With r²SCAN+U, we obtain for SrCo2O4 (P21/m) (for T = 300 K) a cutoff frequency for 50% of the phonon heat transport of 95 cm⁻¹ and a cutoff frequency for 90% of the phonon heat transport of 295 cm⁻¹.
Calculations on BaRhAsO6 (P312) (for T = 600 K) with DFT-r2SCAN yield a cutoff frequency for 50% of the phonon heat transport of 67 cm⁻¹ and a cutoff frequency for 90% of the phonon heat transport of 212 cm⁻¹.